| crystal | system | functional | remark | binding energy (positive if bound) relative to 2 separate atoms of interstitial H 5.0 Å into the Al0.25Ga0.75N (Fermi level at mid-gap of GaN) [eV] | binding energy (positive if bound) relative to 2 separate atoms of interstitial H 5.0 Å into the Al0.25Ga0.75N (Fermi level at the CBM of GaN) [eV] |
|---|---|---|---|---|---|
| Ga vacancy with added 2 H near the interface of pseudomorphic Al0.25Ga0.75N on GaN(0001) | 4.2 Å into the Al0.25Ga0.75N from interface 1, the Ga face, (0001), of GaN against Al0.25Ga0.75N | DFT-r2SCAN | one site in one model; not checked against measurements | 7.08 | 7.15 |